| compound | case | functional | WBI of the Cd–Se bond to the leaving group | IAO partial charge of the central Cd [e] | IAO atomic charge on the departing Se atom [e] | HOMO energy level (E_HOMO) [eV] | LUMO eigenvalue (state may have diffuse character) [eV] |
|---|---|---|---|---|---|---|---|
| aqueous species Cd(OH)(H₂O)₂–SeH | starting structure, before any attack on the bond at the dash | ωB97M-V/SMD//B3LYP-D4 | 0.45 | 1.43 | -0.75 | -8.669 | 0.510 |